Computed values

freestanding (110)-oriented ZrO2 thin film 8 cation layers thick, cut from the ferroelectric orthorhombic Pca2_1 phase, P ∥ c, 3 × (O → 2 F) per face, 37 Å² cell / r2SCAN+rVV10 (remark: not checked against measurements; it may have no barrier to the lower form; only metastable) / mean bond length of F bound to 4 cations (inside the film) 2.36 Å / mean Bader charge of F bound to 4 cations (inside the film) -0.81 e
freestanding (-111)-oriented monoclinic Hf0.5Zr0.5O2 (P21/c) thin film with a thickness of 2 cation layers, Hf and Zr ordered in alternating planes, 4 × (O → 2 F) per face per 44 Å² surface cell / r2SCAN+rVV10 (remark: not checked against measurements; it may have no barrier to the lower form; only metastable) / mean bond length of F bound to 4 cations (inside the film) 2.41 Å / mean Bader charge of F bound to 4 cations (inside the film) -0.80 e